adsorbate-free Ni(111) surface, ordered monolayer of the alkyne C8H6 (R-C≡CH → RCC* + ½ H2, R = phenyl), 1-molecule cell, 3.21 molecules/nm² by BEEF-vdW on rev-vdW-DF2 geometries (remark: this kind of calculation missed its lab check; such changes were mostly too negative) → coating-induced work function change -1.06 eV